Computed values

We ran rev-vdW-DF2 on the step in which adsorbed BH3 and adsorbed F react to give adsorbed BH2 and adsorbed HF on Mo(111) (remark: this method missed its lab check) and found that its activation barrier from the separately adsorbed reactants is 1.36 eV.
We ran RPBE//rev-vdW-DF2 on the reaction cyclo[CCHCH(O)CH2CH2CH]* + O* → cyclo[CCCH2CH2CH(O)CH]* + OH* on Ru(0001) and found that its activation barrier from the separately adsorbed reactants is 1.53 eV.